Simulation summary

InGa3As3N (space group Pm), +2.4% uniaxial strain along [001] by DFT-r2SCAN (remark: without LO-TO splitting) -> highest phonon wavenumber at q = 0 (without LO–TO splitting) 553 1/cm
ScAgGa (space group P-6m2) by rSCAN -> computed bandgap 0.0 eV
KAgTl2O2 (space group Cm) by DFT-PBEsol -> E_f -0.6 eV atom⁻¹
Ta2WSnS8 (space group P3m1) by r2SCAN+rVV10 -> E_f -0.9 eV atom⁻¹
ordered PtSe0.75S1.25 (space group P3m1) by rVV10 -> single-crystal elastic constant C33 35.93 GPa, single-crystal elastic constant C44 28.12 GPa, isotropic Poisson ratio (VRH) 0.236
RuPdAlGa (space group Pmmm) by DFT-PBEsol -> wavenumber of the lowest-lying optical phonon at the Brillouin zone centre (negative if imaginary) 129.8 1/cm, electron-phonon coupling strength λ 0.200, conduction-electron mean free path at room temperature 25.80 nm
AlAsGeSe (space group P3m1) by rVV10 -> wavenumber of the lowest-lying optical phonon at the Brillouin zone centre (negative if imaginary) 59.02 1/cm
La3RuZn2 (space group P4/mmm), ε_biax = -1.6% in the (001) plane by DFT-r2SCAN -> ε⊥ (normal to the (001) plane) 2.053 %
Pt2AgIn (space group P4/mmm) by optB86b-vdW (remark: without LO-TO splitting) -> highest phonon wavenumber at q = 0 (without LO–TO splitting) 182 1/cm
ScPdAg (space group Cmcm), in the unit cell of ScPdZn by HSE12 -> computed bandgap 0.0 eV
FrRb3Se2 (space group P-4m2) by DFT-PBEsol -> mean electronic dielectric constant ε∞ 3.598, zero-frequency electronic refractive index (directional average) 1.897
TiAuIn2 (space group P4/mmm) by DFT-PBEsol -> average volume per atom 19 Å3/atom
Be2Cd2Se3Te (space group Pm) by SG4 -> computed Eg (direct) 0.579 eV
InGa2B2As5 (space group Imm2) by PET-MAD-S 1.6 (machine-learned potential) -> E_f -0.1 eV atom⁻¹
β-Si3N4 (space group P63/m), +2.25% shear strain between [0001] and [11-20] by DFT-PBEsol -> wavenumber of the lowest-lying optical phonon at the Brillouin zone centre (negative if imaginary) 174.0 1/cm
KCaBN2 (space group I-4m2) by DFT-r2SCAN -> E_f -0.9 eV atom⁻¹